cubic dimolybdenum carbide (Mo₂C) (#227), lattice fixed to that of Ti₂C | RPBE | density of states within about 0.4 eV of the Fermi energy: 0.617 states/eV per atom